Computed values

monoclinic SnSi$_{4}$GeC$_{4}$ (Cm)
functional: r²SCAN
volumetric mass density: 4.474 g/cc
average nearest-neighbor distance ⟨d$_{NN}$⟩: 1.962 Å
lattice constant a: 17.39 Å
unit cell dimension b: 3.250 Å
cell parameter along the c axis: 4.792 Å
conventional-cell β: 105.5 deg

delafossite PdCoO$_{2}$, under biaxial strain of +0.8% in the (10-10) plane
functional: HSE06
near-Fermi-level density of states (DOS, window half-width ≈ 0.2 eV): 0.079 states/eV per atom
E$_{strain}$: 2.207 meV per atom
avg. in-plane stress (+ = tension): 4.310 GPa